Crystal	Space group	Case	measured	Functional	Remark	Specific surface energy [J m⁻²]
Cd5STe4 (11-20)	#160	4.5-Å-thick slab	-	PBE+D3	doubtful: it includes the strain energy of another functional's geometry	0.4
SnSiO4 (100)	#31	6.0-Å-thick slab	-	PBE+D3(BJ)	doubtful: it includes the strain energy of another functional's geometry	1.0
TaNbN2 (010)	#25	7.3-Å-thick slab	-	PET-OMat-S (machine-learned potential)	-	2.7
rock-salt TiN	Fm-3m	(001) surface, 4.2 Å film	-	PBE	-	1.3
AlYO3 (11-20)	#156	9.9-Å-thick slab	-	PBE	doubtful: it includes the strain energy of another functional's geometry	-0.3
CdTaVO6	Cm	(010) surface, 3.7 Å film	-	PBEsol	-	0.7
Fe3Ni4 (001)	#12	5.8-Å-thick slab	-	EAM (force field)	-	1.9
AuCuSn2 (10-10)	#164	14.7-Å-thick slab	-	PBEsol	-	0.8
In3Al2P3As2 (11-20)	#160	6.1-Å-thick slab	-	PET-MAD-S 1.6 (machine-learned potential)	-	0.7
Cu3Sn	Pmmn	(100) surface, 8.7 Å film	-	r2SCAN	doubtful: it includes the strain energy of another functional's geometry	1.0
ScInO3 (11-20)	#161	10.8-Å-thick slab	-	PBE	doubtful: it includes the strain energy of another functional's geometry	1.3
MnCoAl2	P4/mmm	(110) surface, 4.0 Å film	-	PET-OMat-S (machine-learned potential)	-	1.9
B1 AlN (110)	-	10.0-Å-thick slab	-	BLYP	doubtful: it includes the strain energy of another functional's geometry	2.6
hcp Zn	P63/mmc	(0001) surface, 4.9 Å film	surface energy 0.575 J/m² (hcp, single crystal, (0001) face, cleavage)	MS2	-	0.6
m-HfO2 (010)	-	10.3-Å-thick slab	-	PBE	doubtful: it includes the strain energy of another functional's geometry	2.6
In2AlP2As (010)	#8	10.3-Å-thick slab	-	SevenNet-l3i5+D3(BJ) (machine-learned potential)	-	0.8
bcc Mo (111)	-	8.1-Å-thick slab	Mo (bcc, Im-3m): mean surface energy 2.2 J/m²	PBEsol	-	3.4
Hf2N2O	I4/mmm	(101) surface, 3.7 Å film	-	PBEsol	-	1.1
Li3As	Pm-3m	(111) surface, 11.4 Å film	-	RPBE	doubtful: it includes the strain energy of another functional's geometry	0.4
TaW2N3	P-6m2	(11-20) surface, 7.3 Å film	-	rev-vdW-DF2	doubtful: it includes the strain energy of another functional's geometry	2.4
GeSi3C3Sn (010)	#8	3.4-Å-thick slab	-	PBEsol	-	1.5
TiNbSi4	F222	(110) surface, 8.3 Å film	-	PBE	doubtful: it includes the strain energy of another functional's geometry	2.4
beta-Si3N4 (0001)	-	4.4-Å-thick slab	Si3N4 (phase not stated): mean surface energy 1.8 J/m² (clean powder surface)	r2SCAN	doubtful: it includes the strain energy of another functional's geometry	3.2
Ti2AlSi3 (010)	#38	7.2-Å-thick slab	-	PBEsol	-	2.3